DFT results

compound	space group	system	method	result
(001) N5Nb3 surface	Cmcm	slab thickness = 15.5 Å	PET-OMAD-S (machine-learned potential)	surface energy per unit area 1.63 J m⁻²
In3Al2As4P	P1	-	PBEsol	hole effective mass mh* harmonically averaged over directions 0.110 m_e
(11-20) ordered Sr0.2Ca0.8S surface	R-3m	slab thickness = 8.1 Å	PBEsol	electron affinity (EA) 2.23 eV
cooperite (platinum(II) sulfide)	-	(101) slab, slab thickness = 6.0 Å	PBEsol	surface energy per unit area 0.87 J m⁻²